Compound	Case	Theory	Remark	ICOHP_avg before modification (unbroken backbonds to Ir neighbors, lifted surface Ir coordinated to 5 added O) [eV]	Average ICOHP of the intact back bonds to Ir after modification, for a lifted surface Ir atom bonded to 5 added O [eV]
O adsorbed on clean Ir(111), coverage 15.7 nm⁻²	0.76 nm² cell	r2SCAN+rVV10	a rebuilt layer, which a real surface needn't reach; from a provisional projection	-1.57	-0.47